Calculated properties

At the HISS level, a V_O complex with 2 N replacing 2 neighboring O, near the a-Al2O3/a-InGaZnO4 interface (5.1 Å into the amorphous Al2O3 from interface 1) (remark: one site in one model; the glass itself may hold the carrier; the defect moves or rebonds away from this site; includes a wider rearrangement of the stack; the same calculation in HSE06 missed its lab check) shows an Et − Ev (+2/0), a-InGaZnO4 of 2.75 eV.
At the TASK level, near-interface oxygen vacancy in a-SiO2/a-InGaZnO4 (1.5 Å into the amorphous SiO2 from interface 2, at a site bonded to 2 Si) (remark: one site in one model; one charge is only metastable; includes a wider rearrangement of the stack; not converged with the cell's size; the same calculation in HSE06 missed its lab check) shows an Et − Ev (+2/+1), a-InGaZnO4 of 3.95 eV.
At the HISS level, oxygen interstitial near the heterointerface of an amorphous HfO2 film on amorphous InGaZnO4 (3.9 Å into the amorphous HfO2 from interface 1, bonded to 3 Hf + 1 O at charge +2, bonded to 3 Hf at charge -2) (remark: one site in one model; includes a wider rearrangement of the stack; the defect moves or rebonds away from this site; not converged with the cell's size; its depth differs with its charge; the same calculation in HSE06 missed its lab check) shows an Et − Ev (+1/-2), a-InGaZnO4 of 2.24 eV.